Computed values

| Compound | Case | Functional | Remark | Quadrupole coupling C_Q of ¹¹⁵In [MHz] |
|---|---|---|---|---|
| amorphous InGaZnO4 (cooled at 270 K/ps) | In atom (bonded to 5 O at 2.10 to 2.23 Å), defect-free, quenched sample 4 | HSE06 on r²SCAN geometries | such values missed their lab check, which had only other elements; a learned potential made the glass | -69 |